Formula & Case & Functional & Shortest bond length Al-Ni [Å] & Longest bond length Al-Ni [Å] & Shortest bond length Al-Al [Å] & Longest bond length Al-Al [Å] & Bond length Al-N (to the adsorbate) [Å] \\
\hline
bare NiAl(110) & surface Al atom (bonded to 6 Ni and 2 Al, and to N of the adsorbate; 0.2 Å above the adsorbate-free surface's top heavy atom) beside intact adsorbed HNEtMe, coverage 1.08 per nm² & r2SCAN+rVV10 & 2.50 & 2.73 & 2.87 & 2.90 & 2.11 \\